Simulation summary

| Crystal | Symmetry | System | Method | Remark | Result |
|---|---|---|---|---|---|
| ordered ZrPtSTe2.5Se0.5 | Cm | - | rVV10 | - | density of states within about 0.4 eV of the Fermi level 0.292 states/eV per atom; energy of mixing from ZrPtSSe3 and ZrPtSTe3 in the Pm structure 21.03 meV/atom |
| LaGaAl3 | Fmm2 | - | HISS | - | density of states within about 0.4 eV of the Fermi level 0.385 states/eV per atom |
| ordered Mg0.5Zn0.5Hf1.5Zr0.5 | I4/mmm | - | vdW-DF2 | - | density of states within about 0.4 eV of the Fermi level 0.907 states/eV per atom; energy of mixing from MgZr4Zn and MgHf4Zn in the P4/mmm structure 5.483 meV/atom |
| CoNi3Si8 | Pm-3m | [110] axis strained uniaxially by -2.25% | GGA-PBEsol | - | density of states within about 0.4 eV of the Fermi level 0.173 states/eV per atom; energy relative to the unstrained cell 4.454 meV/atom; uniaxial stress, positive in tension -4.967 GPa |
| CaRhSn | P4/nmm | - | MS0 | - | density of states within about 0.4 eV of the Fermi level 0.590 states/eV per atom |
| TiPd2Zn | I4/mmm | - | GGA-PBEsol | doubtful: it relaxed to a cell whose proportions differ from the given one's by over 8% | density of states within about 0.4 eV of the Fermi level 0.712 states/eV per atom |
| Ti6CN5 | P-6m2 | - | GGA-PBEsol | doubtful | density of states within about 0.4 eV of the Fermi level 0.709 states/eV per atom; spin polarisation near the Fermi level 10.18 % |
| NbCoPd | Imm2 | - | vdW-DF3-opt2 | - | density of states within about 0.4 eV of the Fermi level 0.885 states/eV per atom |
| Cu3BiSe4 | I-42m | - | r²SCAN | - | density of states within about 0.4 eV of the Fermi level 0.572 states/eV per atom |
| NbV2Al | I4/mmm | - | HSE03 | - | density of states within about 0.4 eV of the Fermi level 0.592 states/eV per atom; highest zone-centre vibration of the computed cell 358.2 cm⁻¹; energy of mixing from V3Al and Nb3Al in the P4/mmm structure 50.76 meV/atom |
| V3InC2 | P63/mmc | - | optB86b-vdW | - | density of states within about 0.4 eV of the Fermi level 0.653 states/eV per atom |
| Zr6C5 | C2/m | on the lattice of Ti6C5 | optB86b-vdW | - | density of states within about 0.4 eV of the Fermi level 0.248 states/eV per atom |